With DFT (PBEsol), we obtain for In4AlGaF12 in C2/m, monoclinic (remark: doubtful: the cell and its end members may not have kept one structure) a formation energy referenced to the C2/m phases of In2AlF6 and In2GaF6 of -0.250 meV/atom.